InSbCl3I3 (space group P3, #143); HSE06@PBE; calculated band gap: 2.78 eV
MgZn2O3 (space group P-3m1, #164); PBEsol; average volume per atom: 9.6 Å^3/atom
Hf5CN4 (space group R-3m, #166); PBE; DOS within ~0.2 eV of EF: 0.307 states/eV per atom
Sr3ZrHfTiO9 (space group Amm2, #38), under an applied pressure of 3 GPa; r2SCAN; lattice parameter a: 4.042 angstrom; b lattice parameter: 5.701 angstrom; unit-cell parameter c: 17.15 angstrom; calculated density: 6.087 g/cm³; mean NN distance: 2.125 angstrom; shortest bond length from Sr to its first coordination sphere: 2.656 angstrom
CoFe (space group Pm-3m, #221); PBEsol; Debye temperature derived from elastic moduli: 505.4 K
Mn2CuZn (space group P4/mmm, #123); PBEsol; magnetic moment per atom: 0.00 μB/atom
In5NAs4 (space group R3m, #160); GFN1-xTB (tight binding) (remark: without LO-TO splitting); ω_max(Γ): 431 cm⁻¹
SnSi4 (space group R-3m, #166), +1.2% (10-10) biaxial strain; PET-OMat-S (machine-learned potential); energy difference ΔE with respect to the unstrained lattice: 3.153 meV atom⁻¹; direction-averaged in-plane stress σip (positive for tension): 1.784 GPa
Sn3C2Ge (space group P3m1, #156), under an applied pressure of 6 GPa; r2SCAN; DOS within ~0.4 eV of EF: 0.186 states/eV per atom
MoV3O8 (space group Cm, #8), under an applied pressure of 3 GPa; LDA; average volume per atom: 10.7 Å^3/atom
Ti3Mo3C2N4 (space group P-3m1); r2SCAN; lattice parameter a: 2.937 angstrom; unit-cell parameter c: 16.32 angstrom; calculated density: 6.968 g/cm³; mean NN distance: 2.161 angstrom; shortest bond length from N to its first coordination sphere: 2.165 angstrom; maximum first-shell N–neighbour separation r_max: 2.205 angstrom
ScLuF6 (space group P2/m, #10); PBE; Debye temperature derived from elastic moduli: 360.6 K